{"formula": "monoclinic AlBN2", "sg": "Pc", "xc": "r2SCAN+rVV10", "shortest Al–X distance (X in the first shell) [Å]": 1.833, "maximum distance from Al to its first-shell neighbors [Å]": 1.944}
{"formula": "CuAl2Se3I", "sg": "Cm", "xc": "r²SCAN", "shortest Al–X distance (X in the first shell) [Å]": 2.391, "maximum distance from Al to its first-shell neighbors [Å]": 2.527}
{"formula": "InGa2AlSb2As2", "sg": "Cm", "xc": "HSE06", "shortest Al–X distance (X in the first shell) [Å]": 2.489, "maximum distance from Al to its first-shell neighbors [Å]": 2.659}
{"formula": "In2SbGaAlAs5", "sg": "Cm", "xc": "r²SCAN", "shortest Al–X distance (X in the first shell) [Å]": 2.440, "maximum distance from Al to its first-shell neighbors [Å]": 2.516}
{"formula": "monoclinic NaAlSe2", "sg": "C2", "xc": "r²SCAN", "shortest Al–X distance (X in the first shell) [Å]": 2.389, "maximum distance from Al to its first-shell neighbors [Å]": 2.404}
{"formula": "Al2B3As3Sb2", "sg": "Imm2", "case": "at 16 GPa", "xc": "r²SCAN", "shortest Al–X distance (X in the first shell) [Å]": 2.312}
{"formula": "monoclinic LaAlTe2", "sg": "Pm", "xc": "HSE06", "shortest Al–X distance (X in the first shell) [Å]": 2.680, "maximum distance from Al to its first-shell neighbors [Å]": 2.828}
{"formula": "Sb3AlNAs3", "sg": "Cm", "xc": "PBEsol", "shortest Al–X distance (X in the first shell) [Å]": 1.856, "maximum distance from Al to its first-shell neighbors [Å]": 1.856}
{"formula": "monoclinic Al5Sb3As2", "sg": "Cm", "xc": "HSE06", "shortest Al–X distance (X in the first shell) [Å]": 2.472, "maximum distance from Al to its first-shell neighbors [Å]": 2.665}